1. hydroxyl-terminated monoclinic HfO2(-111) with 2.3 terminal and 2.3 bridged OH per nm², band of the Si-O stretch of O bonded to Hf and Si (one mode per cell) at the reacting site after the step O-H* + Si2Cl6 → O-Si(SiCl3)Cl2* + HCl (SiCl3 = trichlorosilyl), 1.3 nm² per periodic cell: rev-vdW-DF2 (remark: not checked against measurements; the product may have lower forms) infrared intensity I⊥ (per cell, field perpendicular to the surface plane) 82 km/mol